- solid Ru(C11H16)(acac)2 (C11H16 has SMILES CC1=CCC2CC1CC=C2C), crystal of discrete molecules packed in C2/c, 4 f.u. in the primitive cell: rev-vdW-DF2 (remark: this method missed its lab check on differences between like compounds; this functional's sublimation energies depend on the pseudopotentials) vibrationless sublimation energy Δ_subE at 0 K 128.5 kJ mol⁻¹, latent heat of sublimation at 298 K, estimated by subtracting 2RT from the static energy 123.5 kJ mol⁻¹, static sublimation energy without molecular relaxation 134.1 kJ mol⁻¹, negative of the monomer deformation energy in the crystal (−E_def) -5.6 kJ mol⁻¹
- reaction Si(OSiH3)F2-OSiH3 + HF + HCl (aq, Si-O cleavage, SiO2 cluster model), 3 more waters included explicitly, 1 mol dm⁻³ etchant with its components already associated, proceeds associatively: r2SCAN-D4/SMD//B3LYP-D4 (remark: this method missed its lab check) free energy of the pre-reaction complex with respect to the isolated reactants at 25 °C 23.4 kJ mol⁻¹, relative Gibbs energy of TS1 (Si-F bond forming and H transfer, 25 °C, separated reactants taken as zero) 44.1 kJ mol⁻¹, free energy of intermediate 1 (adduct) at 25 °C with respect to the separated reactants 36.5 kJ mol⁻¹, relative free energy of the second transition structure (H transfer) at 25 °C, with the sum of the isolated reactants set to zero 41.8 kJ mol⁻¹, ΔG of the second intermediate vs. separated reactants (adduct, 25 °C) 40.7 kJ mol⁻¹, TS3 free energy vs. free reactants (Si-O bond rupture, 25 °C) 47.9 kJ mol⁻¹